r2SCAN predicts that Lu2FeCoC2 (Pmmm) (remark: doubtful: it includes the strain energy of another functional's geometry) has a formation energy of -0.37 eV per atom.
PET-MAD-S 1.6 (machine-learned potential) predicts that Ga2AlN3 (R3) has an average volume per atom of 11.1 Å^3/atom.
PBEsol gives Cd5OSe4 (I4/mmm) a theoretical density of 7.118 g/cc, a mean NN distance of 2.554 angstrom, a lattice parameter a of 3.906 angstrom, a length of lattice vector c of 27.33 angstrom and a mean first-shell distance ⟨R⟩ for the Cd site of 2.717 angstrom.
WC gives NaTlO (P63mc) a CBM effective mass of 0.26 m_0.
PBEsol gives a sheet of Bi2Sc2SeS3Te2 (remark: doubtful) a conduction band minimum below the vacuum level of 5.28 eV.
SevenNet-l3i5 (machine-learned potential) predicts that AuCdIn8 (C222) has a formation energy of -0.07 eV per atom.
PET-MAD-S 1.6 (machine-learned potential) predicts that Pt7PdGeSi7 (Pm) (+3% biaxial strain in the (001) plane) has an average volume per atom of 15.7 Å^3/atom.
r2SCAN+D3(BJ) gives Sb4S3Te3 (C2/m) ((001) biaxial strain, ε = -1%) a maximum first-shell bond length around tellurium of 3.084 angstrom and a strain perpendicular to the (001) plane of 0.648 %.